First-principles data

Compound  Case  Functional  Remark  Result
a-Si3N4 (F: 4.3 nm⁻², NH: 4.3 nm⁻²)  reaction N-H* + Hf(MeCp)2Me(OMe) → N-Hf(MeCp)2Me* + MeOH (Hf(MeCp)2Me(OMe) = methoxo(methyl)bis(methylcyclopentadienyl)hafnium), 1.16 nm² periodic slab, gas held at 10 Pa  transition-state theory on r²SCAN+rVV10  not checked against measurements; its edge-sharing tetrahedra may be unusually reactive; one patch of a glass that a learned potential made; the slab has a lower form; with estimated vibrations  Ea for desorption of the gaseous product (Arrhenius, 250 °C) 0.53 eV; log10 of the pre-exponential factor for product desorption in s⁻¹ at 250 °C 16.2; common logarithm of k_des in s⁻¹ for the volatile product at 250 °C 11.1
disordered RuO2 layer on Ru(0001), with 3.8 OH per nm² (a model of ruthenium's native oxide), carrying the product of O-H* + MoOF4 → O-MoOF3* + HF  reaction MoOF3* + H2 → MoHOF2* + HF, lateral cell area: 1.57 nm²  RPBE//r²SCAN+rVV10  not checked against measurements; its electronic state is in doubt; one patch of a glass that a learned potential made  energy barrier with respect to the adsorbed state 1.50 eV; ETS relative to the separated reactants 1.62 eV; reaction energy from the separated reactants to the adsorbed products 1.31 eV; ΔE_rxn (separated reactants → separated products) 1.06 eV; energy cost of desorbing the volatile by-product -0.25 eV
GaN(0001) surface terminated by OH on three quarters of the top Ga and by H2O on the remaining quarter  reaction O-H* + MoO2Cl2 → O-MoOCl2(OH)*, lateral cell area: 1.05 nm²  rev-vdW-DF2//r²SCAN+rVV10  not checked against measurements; other bonds change too; the polar slab has an unscreened field; the slab has a lower form  reaction energy from the separated reactants to the adsorbed products -0.68 eV
bare copper(111)  reaction Ru(EtCp)2 → Ru(EtCp)* + EtCp* (Ru(EtCp)2 = bis(ethylcyclopentadienyl)ruthenium) at a full inhibitor layer of butylsilane (bound by SiH3(nBu) → SiC4H11* + ½ H2; 6.1 per nm²), lateral cell area: 1.48 nm²  optB88-vdW//r²SCAN+rVV10  not checked against measurements; a surface atom is drawn up, over an unknown barrier; from a constrained structure, not a true saddle; its electronic state is in doubt  ETS relative to the separated reactants 4.39 eV; energy barrier with respect to the adsorbed state 5.08 eV
amorphous HfO2 with 6.7 OH/nm²  (cyclopentadienyl)tris(dimethylamido)hafnium adsorbed on a full inhibitor layer of 1-hexyne (bound by BuCCH + OH* → C6H9* + H2O; 5.0 per nm²), lateral cell area: 1.19 nm²  r²SCAN+rVV10  one patch of a glass that a learned potential made  smallest adsorbate–inhibitor H–H separation 2.18 Å; height of the precursor's Hf relative to the undisturbed layer's topmost non-H atom 0.7 Å; net Bader charge on the adsorbed molecule 0.01 e
Ru(0001)-(2×2)-O (0.25 ML, hcp sites)  reaction Hf(MeCp)2Me(OMe) → Hf(MeCp)2Me* + OMe* (Hf(MeCp)2Me(OMe) = methoxo(methyl)bis(methylcyclopentadienyl)hafnium), lateral cell area: 1.01 nm²  r²SCAN+rVV10  crowded by its periodic images  Bader charge on the reacting Ru atom in the transition state 0.41 e; Bader charge on the reacting Hf atom in the transition state 2.25 e
bare W(110)  reaction Hf(MeCp)2Me2 → C14H19Hf* + H* (by C-H scission; Hf(MeCp)2Me2 = dimethylbis(methylcyclopentadienyl)hafnium) at a full inhibitor layer of bis(dimethylamino)dimethylsilane (bound by SiMe2(NMe2)2 → SiC4H12N* + C2H6N*; 1.3 per nm²), 1.48 nm² cell, gas at 10 Pa  transition-state theory on rev-vdW-DF2//r²SCAN+rVV10  not checked against measurements; assumes that the H is carried off; the inhibitors move aside, over an unknown barrier; with estimated vibrations  log10 of the site-normalised net rate (s⁻¹) at 150 °C, parallel reactions not considered -12.2; log10 of the site-normalised net rate (s⁻¹) at 250 °C, parallel reactions not considered -10.5; log10 of the site-normalised net rate (s⁻¹) at 350 °C, parallel reactions not considered -9.3
bare iridium(111)  reaction Ru(tmm)(CO)3 → C7H5O3Ru* + H* (by C-H scission; Ru(tmm)(CO)3 = tricarbonyl(trimethylenemethane)ruthenium) at a full inhibitor layer of (dimethylamino)trimethylsilane (bound by SiMe3(NMe2) → SiC5H14N* + ½ H2; 1.9 per nm²), lateral cell area: 1.59 nm²  rev-vdW-DF2//r²SCAN+rVV10  not checked against measurements; the inhibitors move aside, over an unknown barrier  reaction energy from the separated reactants to the adsorbed products -0.54 eV
amorphous MoO3 with 4.1 OH per nm² (a model of molybdenum's native oxide)  reaction Ru(EtCp)2 → C14H17Ru* + H* (by C-H scission; Ru(EtCp)2 = bis(ethylcyclopentadienyl)ruthenium) at a full inhibitor layer of pyridine (bound by pyridine → C5H4N* + H*; 2.0 per nm²), 1.46 nm² cell, gas at 10 Pa  transition-state theory on optB88-vdW//r²SCAN+rVV10  not checked against measurements; a higher saddle may lie on the way; a structure isn't fully relaxed; from a constrained structure, not a true saddle; its electronic state is in doubt; one patch of a glass that a learned potential made; with estimated vibrations  base-10 logarithm of the unimolecular rate constant from the adsorbed state in s⁻¹ at 250 °C -22.2
Cl-terminated Si0.5Ge0.5(100)-(2×1) (one Cl per dimer atom)  reaction Cl* + PH2(tBu) → PH(tBu)* + HCl (PH2(tBu) = (tert-butyl)phosphine), 1.22 nm² periodic slab, gas held at 10 Pa  transition-state theory on rev-vdW-DF2//r²SCAN+rVV10  this method missed its lab check on sticking probabilities; a lower, reacted state exists; one random arrangement of the alloy  Arrhenius activation energy of the reaction from the adsorbed state at 250 °C 0.71 eV; base-10 logarithm of the unimolecular rate constant from the adsorbed state in s⁻¹ at 250 °C 6.6; decadic logarithm of the reverse reaction rate constant, k in s⁻¹, at 250 °C 12.8; log10 of the reactive uptake coefficient at 250 °C -9.3
Si(110), with one H on each top Si atom  tetrakis(ethylmethylamido)hafnium adsorbed, 1.25 nm² cell  r²SCAN+rVV10  not checked against measurements; crowded by its periodic images  E_ads of the molecule (negative = bound) -0.72 eV
amorphous SiO2 with 4.1 OH/nm²  reaction O-[C3H9Si]* + Ni(dmap)2 → O-Ni(dmap)* + [C3H9Si]dmap (Ni(dmap)2 = bis(1-dimethylamino-2-propoxo)nickel) at a full inhibitor layer of (dimethylamino)trimethylsilane (bound by SiMe3(NMe2) + H* → SiC3H9* + C2H7N; 2.8 per nm²), less one molecule per cell,, lateral cell area: 1.45 nm²  ωB97M-V//r²SCAN+rVV10  not checked against measurements; its electronic state is in doubt; one patch of a glass that a learned potential made; the slab has a lower form  reaction energy from the separated reactants to the adsorbed products 0.87 eV